Calculated properties

Within LDA, LiTaIrAl [F-43m] (remark: doubtful) is found to have an average electronic part of the relative permittivity of 21.49 and a mean long-wavelength refractive index of 4.636.
Within PBEsol, TlZnF3 [Pm-3m] is found to have a formation energy per atom of -2.1 eV/atom.
Within PBEsol, Ag2Se3Mo3O16 [C2] (remark: doubtful) is found to have a harmonic average of the effective mass of holes over crystal directions of 5.938 m_e.
Within PBEsol, BaSrWMoO8 [I-4] is found to have a harmonic average of the effective mass of holes over crystal directions of 2.586 m_e, a shear modulus (VRH average) of 28.58 GPa, a Hill Young's modulus E_H of 74.98 GPa, an elastic constant C11 of 107.4 GPa, an elastic constant C12 of 58.95 GPa and an elastic constant C13 of 44.89 GPa.